Simulation summary

| Compound | Symmetry | Functional | Cell volume per atom [Å³ per atom] |
|---|---|---|---|
| monoclinic SrPt$_2$Sn$_2$ | P2$_1$/m | r²SCAN | 23 |
| monoclinic Sr$_2$PtAs$_2$ | C2/m | r²SCAN+rVV10 | 25 |
| rhombohedral Na$_2$PbHf$_3$O$_8$ | R3m | r²SCAN | 15 |
| Bi2S2ICl | Pmm2 | r²SCAN+rVV10 | 31 |
| cubic CsLi$_3$Pb$_4$Cl$_{12}$ | Im$\bar{3}$ | r²SCAN+rVV10 | 28 |
| HfMnRh2 | P4/mmm | r²SCAN | 16 |
| tetragonal AgSbSeS | P4/mmm | r²SCAN | 22 |
| cubic FeRhIrAl | F$\bar{4}$3m | r²SCAN | 13 |